Computed values

formula, space group, theory, remark, result
Si2 W1, I4/mmm, r²SCAN + defect scattering theory, "not checked against measurements; only the initial slope, as a whole at.% may add far less", "residual resistivity per at.% excess Si in the dilute limit, with W vacancies as the compensating defect 103 μΩ·cm"
Ca1 Si1, Cmcm, RPBE + defect scattering theory, not checked against measurements; this defect holds the excess only below a site fraction of about 2e-04 at 400 °C, "residual resistivity per at.% excess Si in the dilute limit, with Ca vacancies as the compensating defect 57.0 μΩ·cm"
Ni3 Si1, Pm-3m, r²SCAN + defect scattering theory, not checked against measurements; may not be converged with the cell's size, "off-stoichiometry residual resistivity coefficient per at.% Si excess, for Si atoms occupying Ni sites at low defect concentration 49.4 μΩ·cm"
Sc1 Si1, Cmcm, r²SCAN + defect scattering theory, not checked against measurements; this defect holds the excess only below a site fraction of about 3e-10 at 400 °C, "residual resistivity per at.% excess Si in the dilute limit, with Sc vacancies as the compensating defect 83.6 μΩ·cm"
Pd1 Si1, Pnma, r²SCAN + defect scattering theory, not checked against measurements; this defect holds the excess only below a site fraction of about 2e-02 at 400 °C, "residual resistivity per at.% excess Si in the dilute limit, with Pd vacancies as the compensating defect 36.2 μΩ·cm"
Rh2 Si1, Pnma, RPBE + defect scattering theory, not checked against measurements; this defect holds the excess only below a site fraction of about 3e-06 at 400 °C, "vacancy resistivity per at.% of Si in excess of stoichiometry, dilute limit, for vacant 4c Rh Wyckoff sites with closest neighbor Si at 2.47 Å 101 μΩ·cm"